Within DD-r2SCANH, rhombohedral Cd3HgS4 in R3m is found to have a calculated band gap of 1.76 eV. cubic OsGe in P2_13 was studied in SOGGA11-X, where its calculated band gap equals 2.64 eV. Within DFT-PBEsol, rhombohedral cesium hexafluoroarsenate in R-3m is found to have a calculated band gap of 5.10 eV. tetragonal InAl3Sb4 in I-42m (+2% biaxial strain parallel to (100), zero out-of-plane strain) was studied in DFT-HSE06, where its calculated band gap equals 1.31 eV. GaAlN2 in I-42d (-1.5% biaxial strain in the (001) plane) was studied in DFT-HSE06, where its calculated band gap equals 4.39 eV. cubic SrLa2O4 in Fd-3m was studied in DD-RSH-CAM, where its calculated band gap equals 6.58 eV. orthorhombic ZnCdTe2 in Pmn2_1 was studied in DFT-HSE06, where its calculated band gap equals 1.92 eV. Within B3PW91, Ca4SSe3 in Cmmm is found to have a calculated band gap of 3.46 eV.